AgAlGeTe4 [I-4] by r2SCAN+rVV10 -> magnetic moment 0.00 μB/atom
triclinic Mg3V4(PO4)6 [P-1, triclinic] by r2SCAN+U -> magnetic moment 0.00 μB/atom
tetragonal YFeSi [P4/nmm, tetragonal] by DFT-r2SCAN -> magnetic moment 1.00 μB/atom
orthorhombic NaBaSi [Cmcm, orthorhombic] by r2SCAN+rVV10 -> magnetic moment 0.00 μB/atom
monoclinic PbCuAsO4 [P2/c, monoclinic] by r2SCAN+U+rVV10 -> magnetic moment 0.00 μB/atom
tetragonal AgZn2InS4 [I-42m, tetragonal] by r2SCAN+rVV10 -> magnetic moment 0.00 μB/atom
trigonal Ti4Al2CO [P-3m1, trigonal] by DFT-r2SCAN -> magnetic moment 0.00 μB/atom
tetragonal Fe6AlGe [P4/mmm, tetragonal] by DFT-r2SCAN -> magnetic moment 1.88 μB/atom